Ag2SnTe2Se in #36 / r2SCAN+rVV10 / splitting between the lowest and next conduction bands at the conduction band minimum 0.81 eV / minimum splitting between the top two valence bands near the VBM 0.05 eV / m_h* along the lightest direction 0.94 m_0 / largest principal effective mass of holes 1.72 m_0 / magnitude of the exchange splitting of the valence band edge 0.00 eV / separation ΔE between the top valence band and the next lower band at the hole band edge 0.30 eV
Ti11RhB24 in #166, (01-11) facet / r²SCAN / surface energy per unit area 2.98 J m-2
Zr26PtP27 in #225 / r²SCAN / magnetic moment per atom 0.00 μB/atom
Fe3Al8 in #15 / r²SCAN / formation energy -0.22 eV per atom